DFT results

## (OH + H)/Si(100)-(2×1) (1 OH and 1 H per dimer, all OH on the same side of the row), reaction O-[C3H9Si]* + MoCl5 → O-MoCl4* + [C3H9Si]Cl at a full inhibitor layer of (dimethylamino)trimethylsilane (bound by SiMe3(NMe2) + H* → SiC3H9* + C2H7N; 3.4 per nm²), less one molecule per cell,, lateral cell area: 1.18 nm²
r2SCAN+rVV10 results
remark: not checked against measurements
reaction energy from the separated reactants to the adsorbed products: -0.77 eV
ΔE_rxn (separated reactants → separated products): -0.69 eV